At the transition-state theory on ωB97M-V//r²SCAN+rVV10 level, the reaction O-H* + MoCp2H2 → O-MoH2(C5H5)* + CpH (MoCp2H2 = bis(cyclopentadienyl)dihydridomolybdenum) on methylated amorphous SiO2 (a model of SiOCH), with 2.8 Si-CH3 and 1.4 OH per nm² (1.45 nm² cell, gas at 10 Pa) (remark: r2SCAN+rVV10 missed its lab check on sticking probabilities; one patch of a glass that a learned potential made; the slab may have a lower form) shows an activation energy for reaction out of the adsorbed state from the Arrhenius equation at 250 °C of 2.04 eV, a log10 of the surface reaction rate constant relative to the adsorbed state, k in s⁻¹, T = 250 °C of -8.1, a log10 of the reverse rate constant in s⁻¹ at 250 °C of 2.3 and a lg of the reactive collision probability at the surface at 250 °C of -17.3.